Computed values

When Ga4TeSe2S [P3m1] (-1.2% biaxial strain in the (0001) plane) is calculated with PBE+D3(BJ) (remark: without LO-TO splitting), the ω_max(Γ) is 318 cm^-1.
We ran r²SCAN on Cs2ZrI6 [Fm-3m] and found that its ΔH_f is -1.6 eV/atom.
We ran GGA-PBE on MgAg2 [C2/m, monoclinic] and found that its volume is 18 Å³ per atom.
We ran revPBE+D4 on MgS2 [P63/mmc, hexagonal] and found that its energy difference ΔE with respect to the R-3m phase is 2.43 meV per atom.
When PbMgSSe [Pmm2, orthorhombic] is calculated with GGA-PBEsol, the computed band-gap energy is 0.5 eV.
When NbMo3N4 [P2/m] (-0.5% uniaxial strain along [001]) is calculated with GGA-PBEsol, the volume is 10 Å³ per atom.
When rock-salt scandium bismuthide [Fm-3m, cubic] (+1% uniaxial strain along [111]) is calculated with GGA-PBEsol, the lowest zone-center optical phonon frequency (negative if imaginary) is 194.9 cm^-1.
When a nanosheet of Hf2N2IBr is calculated with r²SCAN+rVV10 (remark: doubtful), the electron affinity (EA) is 4.3 eV.
We ran GW (G0W0@LDA) on TiNF (titanium nitride fluoride) [F-43m, cubic] (on the lattice of HfNF) and found that its computed band-gap energy is 2.4 eV.
When HfSnSSe3 [P3m1, trigonal] (at 3 GPa) is calculated with PBE+D3(BJ), the volume is 22 Å³ per atom.
We ran SevenNet-l3i5 (machine-learned potential) on CaPbSn2O6 [Pmm2, orthorhombic] and found that its lowest zone-center optical phonon frequency (negative if imaginary) is 15.30 cm^-1.
We ran vdW-DF2 on NbBiCl [P3m1, trigonal] and found that its ΔH_f is -0.4 eV/atom.